Computed values

V_O near the SiO2/Si(111) interface, at a depth of 2.5 Å in amorphous SiO2 from interface 2, 2-fold coordinated by Si
functional: TASK
remark: one site in one model; one charge is only metastable; a lower state of another sort isn't counted; the same calculation in HSE06 missed its lab check
energy of the +1/0 charge transition level above the valence-band maximum of silicon: -2.90 eV

a Si dangling bond (backed by three Si) near the interface of HfSiO4 on Si(001), 0.7 Å into the Si from interface 1, the upper (001) face of Si against HfSiO4
functional: HSE
remark: one site in one model; this method failed its lab check
energy of the +1/0 charge transition level above the valence-band maximum of silicon: 0.11 eV
trap depth below the Si conduction band, +1/0 transition: 1.01 eV
+1/0 trap level above the valence band edge of amorphous HfSiO4: 2.88 eV
E_CBM(a-HfSiO4) − ε(+1/0): 3.02 eV
energy of the 0/-1 charge transition level above the valence-band maximum of silicon: 0.93 eV
trap depth below the Si conduction band, 0/-1 transition: 0.20 eV